We ran binary-encounter-Bethe (BEB) theory on G0W0 levels//ωB97X-D3(BJ) on gaseous Co(MeCp)(CO)2 (name: dicarbonyl(methylcyclopentadienyl)cobalt) (remark: not checked against measurements) and found that its 50 eV total electron ionisation (EI) cross-section is 22.0 Å², its 70 eV total electron ionisation (EI) cross-section is 24.1 Å², its 100 eV total electron ionisation (EI) cross-section is 24.2 Å², its 200 eV total electron ionisation (EI) cross-section is 20.4 Å², its 500 eV total electron ionisation (EI) cross-section is 12.7 Å² and its 1000 eV total electron ionisation (EI) cross-section is 7.93 Å².

When gaseous Ni(OH)(iPr-amd) (name: (N,N'-diisopropylacetamidinato)(hydroxo)nickel) is calculated with binary-encounter-Bethe (BEB) theory on Hartree-Fock orbitals with an ωB97M-V threshold (remark: not checked against measurements), the 50 eV total electron ionisation (EI) cross-section is 24.9 Å², the 70 eV total electron ionisation (EI) cross-section is 27.2 Å², the 100 eV total electron ionisation (EI) cross-section is 27.3 Å², the 200 eV total electron ionisation (EI) cross-section is 22.6 Å², the 500 eV total electron ionisation (EI) cross-section is 13.9 Å² and the 1000 eV total electron ionisation (EI) cross-section is 8.57 Å².

We ran binary-encounter-Bethe (BEB) theory on G0W0 levels//ωB97X-D3(BJ) on gaseous RuF (name: ruthenium monofluoride) (remark: not checked against measurements) and found that its 50 eV total electron ionisation (EI) cross-section is 7.98 Å², its 70 eV total electron ionisation (EI) cross-section is 8.47 Å², its 100 eV total electron ionisation (EI) cross-section is 8.42 Å², its 200 eV total electron ionisation (EI) cross-section is 7.05 Å², its 500 eV total electron ionisation (EI) cross-section is 4.36 Å² and its 1000 eV total electron ionisation (EI) cross-section is 2.70 Å².

We ran binary-encounter-Bethe (BEB) theory on Hartree-Fock orbitals with an ωB97M-V threshold on gaseous MnCp(CO)2(NH3) (name: amminedicarbonyl(cyclopentadienyl)manganese) (remark: not checked against measurements) and found that its 50 eV total electron ionisation (EI) cross-section is 20.4 Å², its 70 eV total electron ionisation (EI) cross-section is 22.4 Å², its 100 eV total electron ionisation (EI) cross-section is 22.5 Å², its 200 eV total electron ionisation (EI) cross-section is 18.9 Å², its 500 eV total electron ionisation (EI) cross-section is 11.7 Å² and its 1000 eV total electron ionisation (EI) cross-section is 7.23 Å².

We ran binary-encounter-Bethe (BEB) theory on Hartree-Fock orbitals with an ωB97M-V threshold on gaseous CoCp(C2Me2)(CO) (name: (2-butyne)(carbonyl)(cyclopentadienyl)cobalt) (remark: not checked against measurements; its ionization threshold is unsure) and found that its 50 eV total electron ionisation (EI) cross-section is 23.4 Å², its 70 eV total electron ionisation (EI) cross-section is 25.4 Å², its 100 eV total electron ionisation (EI) cross-section is 25.4 Å², its 200 eV total electron ionisation (EI) cross-section is 21.2 Å², its 500 eV total electron ionisation (EI) cross-section is 13.1 Å² and its 1000 eV total electron ionisation (EI) cross-section is 8.09 Å².

When gaseous Hf(NCO)3 (name: tris(isocyanato)hafnium) is calculated with binary-encounter-Bethe (BEB) theory on G0W0 levels//ωB97X-D3(BJ) (remark: not checked against measurements), the 50 eV total electron ionisation (EI) cross-section is 16.1 Å², the 70 eV total electron ionisation (EI) cross-section is 17.7 Å², the 100 eV total electron ionisation (EI) cross-section is 17.9 Å², the 200 eV total electron ionisation (EI) cross-section is 15.0 Å², the 500 eV total electron ionisation (EI) cross-section is 9.23 Å² and the 1000 eV total electron ionisation (EI) cross-section is 5.71 Å².

We ran binary-encounter-Bethe (BEB) theory on G0W0 levels//ωB97X-D3(BJ) on gaseous Cu(acac)(NH3) (name: (acetylacetonato)(ammine)copper) (remark: not checked against measurements) and found that its 50 eV total electron ionisation (EI) cross-section is 22.4 Å², its 70 eV total electron ionisation (EI) cross-section is 24.2 Å², its 100 eV total electron ionisation (EI) cross-section is 24.4 Å², its 200 eV total electron ionisation (EI) cross-section is 20.6 Å², its 500 eV total electron ionisation (EI) cross-section is 13.1 Å² and its 1000 eV total electron ionisation (EI) cross-section is 8.21 Å².

When gaseous Nb(O)Me2 (name: dimethyloxoniobium) is calculated with binary-encounter-Bethe (BEB) theory on G0W0 levels//ωB97X-D3(BJ) (remark: not checked against measurements), the 50 eV total electron ionisation (EI) cross-section is 13.1 Å², the 70 eV total electron ionisation (EI) cross-section is 13.7 Å², the 100 eV total electron ionisation (EI) cross-section is 13.3 Å², the 200 eV total electron ionisation (EI) cross-section is 10.6 Å², the 500 eV total electron ionisation (EI) cross-section is 6.24 Å² and the 1000 eV total electron ionisation (EI) cross-section is 3.79 Å².

We ran binary-encounter-Bethe (BEB) theory on G0W0 levels//ωB97X-D3(BJ) on gaseous AlMe2(NMe3) (name: dimethyl(trimethylamine)aluminium) (remark: not checked against measurements) and found that its 50 eV total electron ionisation (EI) cross-section is 21.5 Å², its 70 eV total electron ionisation (EI) cross-section is 22.2 Å², its 100 eV total electron ionisation (EI) cross-section is 21.1 Å², its 200 eV total electron ionisation (EI) cross-section is 16.3 Å², its 500 eV total electron ionisation (EI) cross-section is 9.32 Å² and its 1000 eV total electron ionisation (EI) cross-section is 5.60 Å².

We ran binary-encounter-Bethe (BEB) theory on Hartree-Fock orbitals with an ωB97M-V threshold on gaseous Zr(NMe2)3(SMe) (name: tris(dimethylamido)(methanethiolato)zirconium) (remark: not checked against measurements) and found that its 50 eV total electron ionisation (EI) cross-section is 32.0 Å², its 70 eV total electron ionisation (EI) cross-section is 33.9 Å², its 100 eV total electron ionisation (EI) cross-section is 33.0 Å², its 200 eV total electron ionisation (EI) cross-section is 26.1 Å², its 500 eV total electron ionisation (EI) cross-section is 15.2 Å² and its 1000 eV total electron ionisation (EI) cross-section is 9.23 Å².

When gaseous Ti(SiMe3)(OMe)3 (name: trimethoxo(trimethylsilyl)titanium) is calculated with binary-encounter-Bethe (BEB) theory on Hartree-Fock orbitals with an ωB97M-V threshold (remark: not checked against measurements), the 50 eV total electron ionisation (EI) cross-section is 26.2 Å², the 70 eV total electron ionisation (EI) cross-section is 28.1 Å², the 100 eV total electron ionisation (EI) cross-section is 27.7 Å², the 200 eV total electron ionisation (EI) cross-section is 22.4 Å², the 500 eV total electron ionisation (EI) cross-section is 13.3 Å² and the 1000 eV total electron ionisation (EI) cross-section is 8.14 Å².

We ran binary-encounter-Bethe (BEB) theory on G0W0 levels//ωB97X-D3(BJ) on gaseous TaCl3(OH) (name: trichloro(hydroxo)tantalum) (remark: not checked against measurements) and found that its 50 eV total electron ionisation (EI) cross-section is 16.2 Å², its 70 eV total electron ionisation (EI) cross-section is 17.0 Å², its 100 eV total electron ionisation (EI) cross-section is 16.4 Å², its 200 eV total electron ionisation (EI) cross-section is 12.9 Å², its 500 eV total electron ionisation (EI) cross-section is 7.48 Å² and its 1000 eV total electron ionisation (EI) cross-section is 4.52 Å².